Simulation summary

MACE-MPA-0 (machine-learned potential) run on TaMo2C2 (space group C2/m, #12) finished: K0 = 288 GPa
BEEF-vdW run on VZn2Ga (space group P4/mmm, #123) finished: K0 = 113 GPa
PET-OMAD-S (machine-learned potential) run on Mg3Zn2CdS3Se3 (space group Cm, #8) finished: K0 = 56 GPa
PBEsol run on HfTiNiSi2 (space group Pmc2_1, #26) finished: K0 = 171 GPa
PET-OMat-S (machine-learned potential) run on Zr2Ti2CrN5 (space group I4mm, #107) (remark: not the ground state) finished: K0 = 228 GPa
PET-OMat-S (machine-learned potential) run on Zn2Al3MnS8 (space group R-3m) finished: K0 = 79 GPa
PBEsol run on BaRh2In5 (space group Immm, #71) finished: K0 = 65 GPa
PBEsol run on ordered OsSi0.25Ge0.75 (space group R3, #146) finished: K0 = 213 GPa
PBEsol run on CdPbP2 (space group I-42d, #122) finished: K0 = 58 GPa
SevenNet-0 (machine-learned potential) run on Y2Sc2Cu4O4TeSe3 (space group I4mm, #107) finished: K0 = 77 GPa
SevenNet-l3i5 (machine-learned potential) run on Ba2Sn2S3O3 (space group Fmmm, #69) finished: K0 = 77 GPa
Stillinger-Weber (force field) run on Cd4ZnS4Te (space group Imm2, #44) finished: K0 = 63 GPa